According to PBEsol+DMFT, Sc4CoZnAlGa (R3m) (1 + 1 superlattice) has a largest lasting magnetic moment of any d shell in the paramagnetic regime of 0.612 μ_B, a highest instantaneous on-site magnetic moment of the d electrons of 1.560 μ_B and a mass enhancement factor of 1.487. According to PBEsol+DMFT, MnNbCo4 (F-43m) (1 + 1 superlattice) has a largest lasting magnetic moment of any d shell in the paramagnetic regime of 3.606 μ_B and a highest instantaneous on-site magnetic moment of the d electrons of 3.755 μ_B. At the PBEsol+DMFT level, ScNiGa (Imma) shows a largest lasting magnetic moment of any d shell in the paramagnetic regime of 0.048 μ_B, a highest instantaneous on-site magnetic moment of the d electrons of 1.020 μ_B and a mass enhancement factor of 1.114. At the PBEsol+DMFT level, CoNiAlSi$_2$ (P2/m) (1 + 1 superlattice) shows a largest lasting magnetic moment of any d shell in the paramagnetic regime of 0.055 μ_B, a highest instantaneous on-site magnetic moment of the d electrons of 1.288 μ_B and a mass enhancement factor of 1.139. At the PBEsol+DMFT level, Pt$_2$Pd$_2$Ni$_2$AlGa (Pmmm) (1 + 1 superlattice) shows a largest lasting magnetic moment of any d shell in the paramagnetic regime of 0.420 μ_B, a highest instantaneous on-site magnetic moment of the d electrons of 1.038 μ_B and a mass enhancement factor of 2.017. At the PBEsol+DMFT level, Mg$_2$RuIrZn$_2$ (Cm) (2 + 2 superlattice) shows a largest lasting magnetic moment of any d shell in the paramagnetic regime of 0.335 μ_B, a highest instantaneous on-site magnetic moment of the d electrons of 1.388 μ_B and a mass enhancement factor of 1.344. According to PBEsol+DMFT, La2FeIrPd2Sb4 (P4mm) (1 + 1 superlattice) has a largest lasting magnetic moment of any d shell in the paramagnetic regime of 0.578 μ_B, a highest instantaneous on-site magnetic moment of the d electrons of 1.772 μ_B and a mass enhancement factor of 1.270. At the PBEsol+DMFT level, CoNiPt$_2$ (Pmmm) (2 + 2 superlattice) shows a largest lasting magnetic moment of any d shell in the paramagnetic regime of 1.217 μ_B, a highest instantaneous on-site magnetic moment of the d electrons of 1.772 μ_B and a mass enhancement factor of 2.284.